DFT results

Calculations on a vacancy of O next to a vacancy of Sn in rutile SnO2 in P42/mnm (charge -1, spin 1/2, about C1 symmetry, nucleus: Sn with 6 O at 1.97 to 2.10 Å, 3.82 Å from the atom with the most spin) with HSE (remark: the isotropic part lacks core polarization) yield a smallest-magnitude ¹¹⁹Sn A-tensor principal component of 9.53 MHz, an intermediate-magnitude principal value of the ¹¹⁹Sn hyperfine tensor of 10.8 MHz and a largest-magnitude principal value of the ¹¹⁹Sn hyperfine tensor of 11.2 MHz.